bare RuAl(110), surface Ru atom (bonded to 6 Al and 4 Ru, and to Si and Cl of the adsorbate; 0.2 Å above the adsorbate-free surface's top heavy atom; one of 2 alike) beside reacted SiMeCl3 (split into CH3Si (on Al and Ru) and 3 × Cl (on Al and Ru)), coverage 1.00 per nm² by RPBE ΔSCF on r2SCAN+rVV10 geometries (remark: its lab check passed, but had no case like this; other products may be lower) => Ru 3d5/2 binding energy shift relative to the substrate peak 0.42 eV
Mo(110), with half a layer of O in threefold hollows (2×1), Ru atom (in O4Ru; bonded to 4 O, and to 2 Mo of the surface) of reacted RuO4 (split into O3Ru (on Mo) and O (on Mo)), coverage 0.89 per nm² by r2SCAN ΔSCF on r2SCAN+rVV10 geometries (remark: not checked against measurements; other products may be lower; less sure for a transition metal in a compound) => XPS chemical shift of Ru 3d5/2 vs. Ru bonded to 4 O in RuO4(g) (adsorbate-free surface work function added) -9.56 eV, ruthenium 3d5/2 chemical shift (initial-state part, relative to ruthenium bonded to 4 O in RuO4 vapour, after adding the work function of the surface without adsorbates) -5.35 eV, relaxation contribution to the Ru 3d5/2 chemical shift relative to Ru bonded to 4 O in the free RuO4 molecule, after addition of the adsorbate-free substrate's work function -4.21 eV